Computed values

At the RPBE//r2SCAN+rVV10 level, the removal of one surface atom as GeCl2(g) on Ge(110) with top-site H termination (one H per top Ge atom) and 8.8 Cl per nm² substituted for H (A = 1.36 nm² per surface cell) (remark: not checked against measurements; an upper bound) shows a removal energy (at the easiest site found, with any ligands taken from the surface) of -0.45 eV. At the harmonic transition-state theory on RPBE//rev-vdW-DF2 level, the formation of acac* and O* from CH<sub>3</sub>C(O)<sub>2</sub>CHC(CH<sub>3</sub>)O* on the (100) surface of Rh (acac: acetylacetonate) shows a log10 of the forward rate constant in s⁻¹ (200 °C) of 10.3, a log10 of the forward rate constant in s⁻¹ (300 °C) of 10.7, a log10 of the forward rate constant in s⁻¹ (400 °C) of 11.1 and a log10 of the backward rate constant in s⁻¹ (300 °C, per site at unit coverages) of 3.9. According to r2SCAN with a full core hole, an O atom (neighbours Ga at 1.80 Å (which has 4 O), Ga at 1.88 Å (4 O), In at 2.13 Å (5 O); 1.42 Å from the defect) at an O vacancy (charge +2; the missing O was bonded to 1 In and 2 Ga; nearest metals Ga at 1.7 Å, Ga at 1.9 Å, In at 2.2 Å, In at 3.2 Å and Ga at 3.5 Å) in In-Ga-O in the amorphous phase (In:Ga at. ratio 1:2) (remark: such values missed their lab check; a learned potential made the glass) has a shift of the onset of the O K-edge absorption (relative to the same atom without the defect) of 0.42 eV and a shift of the centroid of the O K-edge absorption (relative to the same atom without the defect) of -0.22 eV. At the DFT-r2SCAN level, an O atom (bonded to 1 In, 1 Ga and 2 Zn; 2.94 Å from the defect) at an O vacancy (charge +2; the missing O was bonded to 4 Zn; nearest metals Zn at 1.9 Å, Zn at 2.2 Å, Zn at 2.4 Å, Zn at 2.7 Å and Zn at 2.9 Å) in a-InGaZnO (In:Ga:Zn = 1:1:2) (remark: such values missed their lab check; a learned potential made the glass) shows a quadrupole coupling C_Q of ¹⁷O of -3.06 MHz and a field-gradient asymmetry η of 0.60. At the DFT-HSE06 level, an O vacancy next to Hf-site W in ordered Hf<sub>0.5</sub>Zr<sub>0.5</sub>O<sub>2</sub> (Pc) (polar orthorhombic phase, Hf and Zr in alternate (001) planes, charge -1, spin 1/2, on the O site with 1 Hf and 2 Zr at a mean 2.11 Å, about C1 symmetry, nucleus: Zr with 6 O at 2.15 to 2.40 Å and 1 W at 2.81 Å, 2.81 Å from the atom with the most spin) (remark: hardly checked against measurements for such a metal; this charge is never the stable one; the ground state is unsure; the isotropic part is numerically unsure by about 3 MHz; the isotropic part lacks core polarization) shows a principal ⁹¹Zr hyperfine value (smallest in size) of 16.4 MHz, a principal ⁹¹Zr hyperfine value (middle in size) of 20.0 MHz and a principal ⁹¹Zr hyperfine value (largest in size) of 23.6 MHz. At the rev-vdW-DF2 level, Ru(acac)2(CO)2 adsorbed on Ru(0001) precovered with 5.0 O per nm² (1.59 nm² cell, acac: acetylacetonate) shows a net Bader charge on the adsorbate of -0.64 e, a work function change on adsorption of -1.33 eV and a highest harmonic wavenumber of the adsorbate of 3115 cm-1. According to DFT-HSE06, Zn-site Fe in zincblende ZnS (F-43m) (remark: this method missed its lab check on levels) has a zero phonon line (electron capture at charge +1) of 2.71 eV, a relaxation energy (electron capture at charge +1) of 0.34 eV, a mean phonon energy (electron capture at charge +1) of 38 meV, a lower bound on the Huang Rhys factor (electron capture at charge +1) of 9.0, a classical barrier to nonradiative capture (electron capture at charge +1) of 4.09 eV and an emission peak if radiative (electron capture at charge +1) of 2.37 eV. According to DFT-r2SCAN, Br at a vacancy trap on the Ta sublattice of Ta<sub>2</sub>N (P-31m) (Br with 7 Ta and 4 N neighbors) has a Bader charge of Br of -0.67 e and a Bader volume of Br of 18.2 Å³. According to r2SCAN+rVV10, one He atom in glassy SiO_x at x = 1.5 (Si<sub>44</sub>O<sub>66</sub> structural model) (lowest-energy interstitial site of one cell, centre 2.85 Å from the nearest pristine host atom, shortest contact with the host He···O 2.87 Å, static configuration) (remark: the glass is a bond-switching model) has a Bader charge of He of -0.01 e, a largest displacement of an atom of the glass of 0.02 Å and a strain energy of the glass of 0.00 eV. According to RPBE//rev-vdW-DF2, the reaction Ir(chd)* → Ir(cyclo[CH<sub>2</sub>CHCHCHCHCH])* + H* on Ir(100) (chd: 1,3-cyclohexadiene) (remark: this method puts whole depositions too far uphill) has a reaction energy (each species adsorbed separately) of -0.26 eV. At the HSE06 on r2SCAN geometries level, an In atom (bonded to 4 O and 1 H; to 5 O without the defect; 1.84 Å from the defect) at an O vacancy holding two H (charge 0; as two H on metals; the missing O was bonded to 1 In, 1 Ga and 1 Zn; nearest metals Ga at 1.7 Å, Zn at 2.0 Å, In at 2.6 Å, Zn at 3.0 Å and In at 3.6 Å) in a-InGaZnO<sub>4</sub> at a low density of 5.24 g/cm³ (remark: such values missed their lab check, which had only other elements; a learned potential made the glass; includes a lasting rearrangement of the glass) shows a quadrupole coupling C_Q of ¹¹⁵In of -183 MHz. At the r2SCAN+rVV10 level, the reaction O-H* + O-Al(NMe2)2* → (O)2Al(NMe2)* + HNMe2 (later ligand exchange; following O-H* + Al(NMe2)3 → O-Al(NMe2)2* + HNMe2; the grafted Al is bonded to one O and one OH of the surface) on a-SiO<sub>2</sub> at a surface coverage of 4.1 OH/nm² (lateral cell size 1.45 nm²) (remark: not checked against measurements; may be largely strain; one patch of a glass that a learned potential made) shows a reaction energy (to the separated products) of 1.35 eV, a reaction energy (to the adsorbed products, before desorption) of -0.55 eV and a desorption energy of the gaseous product of 1.89 eV. At the r2SCAN+rVV10//rev-vdW-DF2 level, Si<sub>2</sub>Cl<sub>6</sub>* dissociation to 2 SiCl<sub>3</sub>* on Mo<sub>3</sub>Si(110) (Si-terminated) with a preadsorbed CO coverage of 3.0 nm⁻² (lateral cell area: 1.35 nm²) (remark: the same calculation in rev-vdW-DF2 missed its lab check on clean surfaces' barriers; any barrier to entering the layer is left out; DFT didn't follow the whole path) shows an energy of the transition state relative to the gas-phase reactant of 0.27 eV. According to DFT-HSE06, Al-site Ni in AlN (charge -1, spin 1, about Cs symmetry, nucleus: N with 3 Al at 1.83 to 1.86 Å and 1 Ni at 2.01 Å, 2.01 Å from the atom with the most spin, mean of 2 alike) has a net p spin on the atom (in its PAW sphere) of 0.035 electrons. According to PW6B95-D3(BJ)//ωB97X-D3(BJ), the gas-phase ligand-exchange reaction TaH(CH<sub>3</sub>)<sub>2</sub>Cl<sub>2</sub> + BH<sub>3</sub> → TaH<sub>2</sub>(CH<sub>3</sub>)Cl<sub>2</sub> + BH<sub>2</sub>CH<sub>3</sub> (remark: not checked against measurements) has a reaction enthalpy at 298 K of -8.5 kJ/mol. At the DFT-r2SCAN level, an O atom (bonded to 4 In; 3.61 Å from the defect) at interstitial H (charge +1; as a hydroxyl; nearest metals In at 2.4 Å, In at 2.7 Å, In at 2.8 Å, In at 2.9 Å and In at 3.7 Å) in amorphous In2O3 (remark: not checked against measurements; a learned potential made the glass; without the cell's charged background, about 0.2 eV higher per unit of positive charge; with the core hole its sign may differ) shows an initial-state O 1s binding-energy shift (relative to its element's mean in the defect-free film) of 0.60 eV and an initial-state O 1s binding-energy shift (relative to the same atom without the defect) of 0.10 eV. At the DFT-HSE06 level, Mo on Ti's site in tetragonal SrTiO3 (I4/mcm) (charge -1, spin 3/2, about C4h symmetry, nucleus: O with 1 Ti at 1.88 Å, 1 Mo at 2.02 Å and 4 Sr at 2.78 to 2.80 Å, 2.02 Å from the atom with the most spin, mean of 6 alike) (remark: some of the distortion may be the host's own) shows a net p spin on the atom (in its PAW sphere) of -0.004 electrons. According to collision-limit rate theory on PBE0-D3(BJ)//ωB97X-D3(BJ), the gas-phase ligand exchange ScCp2Cl + Zn(C2H5)2 → Sc(C2H5)Cp2 + Zn(C2H5)Cl (remark: not checked against measurements; no saddle was found, and the real rate may be far lower) has a log10 of an upper bound on the rate constant in cm³ molecule⁻¹ s⁻¹ (100 °C, high-pressure limit) of -19.0, a log10 of an upper bound on the rate constant in cm³ molecule⁻¹ s⁻¹ (200 °C, high-pressure limit) of -17.1, a log10 of an upper bound on the rate constant in cm³ molecule⁻¹ s⁻¹ (300 °C, high-pressure limit) of -15.9 and a log10 of an upper bound on the rate constant in cm³ molecule⁻¹ s⁻¹ (400 °C, high-pressure limit) of -15.0. At the DFT-r2SCAN level, a H interstitial defect next to Zr-site Nb in baddeleyite (ZrO<sub>2</sub>) (charge +1, C1 symmetry, atom: the defect's H, with 1 O and 1 Nb as neighbours) shows an on-site force constant (stiffest axis, with all other atoms held) of 42.3 eV/Å², an on-site force constant (middle axis, with all other atoms held) of 3.16 eV/Å², an on-site force constant (softest axis, with all other atoms held) of 2.09 eV/Å² and a harmonic zero-point energy with H less that with D of 89 meV. At the r2SCAN+rVV10 level, vacancy-compensated Sc-doped Pca2₁ HfO<sub>2</sub>, Sc on 12.5% of cation sites and vacancies on 3.12% of O sites (film orientation (001), biaxial strain 0%, one Hf<sub>28</sub>Sc<sub>4</sub>O<sub>62</sub> SQS, switching path: uniform, polar ↔ spacer layer swap) shows a volume per cation site (at the transition state) of 33.24 Å³ and a calculated band gap (at the transition state) of 4.3 eV. At the DFT-PBEsol level, diffusion of the Ni self-interstitial along the coincidence interface of NiAl(110) with N-terminated wurtzite AlN(000-1) (8:11 coincidence cell, rotation angle 12.4°, AlN strained by 3.7% and -2.7%) (remark: the same calculation in r2SCAN missed its lab check; an idealized interface; a path might leave an antisite behind; may depend on the cell's width) shows a migration barrier (along [001]) of 2.05 eV, a migration barrier in the easiest direction minus the bulk's of 1.25 eV and a migration barrier in the easiest direction minus the bulk's, plus the segregation energy of -2.17 eV. At the DFT-r2SCAN level, a Si vacancy near the interface of SiO2 on Si(001) (model 2) (2.7 Å into the Si from interface 1) (remark: one site in one model; shallow levels aren't counted; includes a wider rearrangement of the stack) shows a stable charge with the Fermi level at the VBM of Si of 0.00 e and a stable charge with the Fermi level at the CBM of Si of -1 e. At the ωB97M-V//ωB97X-D3(BJ) level, the gas-phase dissociation Co(CO)2(NO)(py)⁺ → Co(CO)2(NO) + pyridine⁺ (py: pyridine) (remark: not checked against measurements; spin-contaminated) shows a dissociation energy at 0 K of 3.81 eV. At the DD-RSH-CAM level, a P interstitial defect in 2H-MoS<sub>2</sub> (P6<sub>3</sub>/mmc) (remark: a lower state may be missing; this method missed its lab check on levels) shows a classical barrier to nonradiative capture (electron capture at charge 0) of 3.89 eV. According to HSE06 + one-dimensional multiphonon theory, O-site N in rutile GeO<sub>2</sub> (N↑ − N↓ equivalent to 1 μB at q = +4 and 0 μB at q = +3, higher-lying local minimum at q = +3) (remark: it has rearranged away from the named sites; the same atoms are lower as another defect; one charge is never the lowest (negative U); from an extrapolated curve; other routes probably dominate; depends on where the coupling is taken; such values missed their lab check badly, and real capture can be far faster) has a direct multiphonon capture cross-section at 300 K (electron capture at charge +4) of 2.2e-17 cm², a direct multiphonon capture cross-section at 150 K (electron capture at charge +4) of 1.1e-17 cm², a direct multiphonon capture cross-section at 450 K (electron capture at charge +4) of 5.4e-17 cm², a direct multiphonon capture coefficient at 300 K (electron capture at charge +4) of 4.9e-10 cm³/s and an activation energy of the capture cross-section near 300 K (electron capture at charge +4) of 0.05 eV. According to DFT-HSE06, Si-site Rh in beta-Si<sub>3</sub>N<sub>4</sub> (charge -2, spin 3/2, about Cs symmetry, nucleus: N with 3 Si at 1.70 to 1.75 Å, 4.53 Å from the atom with the most spin, mean of 2 alike) has an isotropic ¹⁴N hyperfine coupling a of 1.32 MHz, an axial ¹⁴N hyperfine coupling b (A∥ = a + 2b) of 0.14 MHz, a quadrupole coupling eQVzz/h of ¹⁴N of -2.05 MHz, a field-gradient asymmetry η of 0.32, a net spin on the atom (in its Voronoi cell) of 0.007 electrons and a net s spin on the atom (in its PAW sphere) of 0.001 electrons. At the DFT-r2SCAN level, V<sub>2</sub>AlC (P6<sub>3</sub>/mmc) (Mₙ₊₁AXₙ structure, (10-10) plane sheared along [-12-10], remaining stresses relaxed to zero) shows a distance between the Al-Al neighbours that the load stretches most (at 0% shear strain) of 2.885 Å, a distance between the Al-Al neighbours that the load stretches most (at 1.4% shear strain) of 2.902 Å, a distance between the Al-Al neighbours that the load stretches most (at 3.5% shear strain) of 2.931 Å, a distance between the Al-Al neighbours that the load stretches most (at 7% shear strain) of 2.982 Å, a distance between the Al-Al neighbours that the load stretches most (at 10.5% shear strain) of 3.039 Å and a distance between the Al-Al neighbours that the load stretches most (at 14% shear strain) of 3.100 Å. At the LAK on r2SCAN geometries level, an In atom (bonded to 4 O; to 5 O without the defect; 2.41 Å from the defect) at an O vacancy holding two H (charge 0; as two H on metals; the missing O was bonded to 2 In and 1 Zn; nearest metals Zn at 1.8 Å, In at 1.9 Å, In at 2.4 Å, In at 3.1 Å and Zn at 3.6 Å) in In-Zn-O in the amorphous phase (In:Zn at. ratio 1:2) (remark: such values missed their lab check, which had only other elements; a learned potential made the glass) shows a quadrupole coupling C_Q of ¹¹⁵In of 187 MHz. According to DFT-r2SCAN, La-site B in hexagonal La<sub>2</sub>O<sub>3</sub> (P-3m1) (remark: this charge state isn't settled) has a distance from the B atom to its nearest neighbour, O (charge +3) of 1.38 Å, a displacement of the B atom from the lattice site (charge +3) of 1.20 Å, a distance from the B atom to its nearest neighbour, O (charge +2) of 1.38 Å, a displacement of the B atom from the lattice site (charge +2) of 1.23 Å, a distance from the B atom to its nearest neighbour, O (charge 0) of 1.39 Å and a displacement of the B atom from the lattice site (charge 0) of 1.34 Å. At the r2SCAN+rVV10 level, atomic C on a single ZrS<sub>2</sub> sheet (1T polytype, isolated adatom) (remark: this method missed its lab check on barriers; the adatom is metastable, as it's lower once it enters or rearranges the surface; it may sink or react before it hops; a lower route may have been missed) shows a hopping diffusion barrier in the easiest direction of 1.387 eV. At the TASK level, Al at the Si site near the SiO<sub>2</sub>-on-Al<sub>0.25</sub>Ga<sub>0.75</sub>N polar-face interfaces (a-SiO<sub>2</sub>, 5.9 Å from interface 1 on metal-polar Al<sub>0.25</sub>Ga<sub>0.75</sub>N(0001), site with 4 O neighbours) (remark: one site in one model; one charge is only metastable; involves a charge at which the stack's own anions bond to each other; the same calculation in HSE06 missed its lab check) shows a transition level above valence band of Al0.25Ga0.75N (+1/0) of -1.08 eV. At the ωB97M-V/SMD//B3LYP-D4 level, TS2 for aqueous Al–As hydrolysis of Al(OH)<sub>2</sub>(H<sub>2</sub>O)-AsH<sub>2</sub> (AlAs cluster model) by H2O (3 further explicit waters, in pure water, hydrolysis; at this point: H transfer) shows an intrinsic atomic orbital charge on the central Al of 1.51 e and an intrinsic atomic orbital charge on the leaving As of -0.47 e.